First-principles data

With ωB97X-D3(BJ), we obtain for gaseous Sr(OH)2 (name: dihydroxostrontium) a Sr–O interatomic distance (central atom to ligand) of 2.177 Å and an O–Sr–O angle of 145 °.